Na (Fm-3m): calculated and measured properties

Lattice constant a
- calculated, r2SCAN meta-GGA: 5.324 Å
- calculated, GGA-PBEsol: 5.257 Å
- expt.: 5.35 Å (A1, incomplete transformation by working at -253 C)
- expt.: 5.339 Å (fcc, 78 K, induced by plastic deformation at -253 C)